First-principles data

When an S atom (bonded to C, and to 2 Mo of the surface) of intact adsorbed COS on clean Mo(110) (at a coverage of 0.89/nm²) is calculated with r2SCAN+rVV10 (remark: partly dissociated, with a bond stretched by over 18%; at best metastable, as a reacted form is lower), the interatomic distance between bonded S and C atoms is 1.86 Å, the shortest S–Mo bond length to the surface is 2.43 Å, the longest adsorbate–surface S–Mo bond is 2.50 Å and the z coordinate relative to the highest non-hydrogen atom of the slab without adsorbate is 2.1 Å.